DFT results

[PBEsol+DMFT] MoVS2Se2 in Pm, neutral antisite S on the Mo sublattice (next to 4 S and 2 Se), 24 atoms per supercell: largest long-lived d-shell local moment in the paramagnetic state = 0.544 μB, maximum instantaneous local moment of a d shell = 1.860 μB
[PBEsol+DMFT] MnAl (manganese aluminum) in Pm-3m, Fe dopant on a Mn site, substituted fraction x = 1/16: largest long-lived d-shell local moment in the paramagnetic state = 2.644 μB, maximum instantaneous local moment of a d shell = 3.011 μB
[PBEsol+DMFT] YCo4Ga8 in I4/mmm, neutral Ga-site vacancy (14-fold site), 26 atoms per supercell: largest long-lived d-shell local moment in the paramagnetic state = 0.228 μB, maximum instantaneous local moment of a d shell = 1.410 μB
[PBEsol+DMFT] BaRuV2O8 in P-3m1, Mo dopant on a vanadium site, substituted fraction x = 1/6: largest long-lived d-shell local moment in the paramagnetic state = 1.327 μB, maximum instantaneous local moment of a d shell = 1.825 μB
[PBEsol+DMFT] Sc2CrF8 in C2/m, (110) slab, slab thickness = 5.1 Å: largest long-lived d-shell local moment in the paramagnetic state = 3.919 μB, maximum instantaneous local moment of a d shell = 3.948 μB
[PBEsol+DMFT] NiFe in P2/m: largest long-lived d-shell local moment in the paramagnetic state = 1.949 μB, maximum instantaneous local moment of a d shell = 2.441 μB
[PBEsol+DMFT] Y3Fe4B4C3 in I4/mmm: largest long-lived d-shell local moment in the paramagnetic state = 1.401 μB, maximum instantaneous local moment of a d shell = 2.134 μB
[PBEsol+DMFT] PdFe2Cu2Ni2 in P-1: largest long-lived d-shell local moment in the paramagnetic state = 2.555 μB, maximum instantaneous local moment of a d shell = 2.757 μB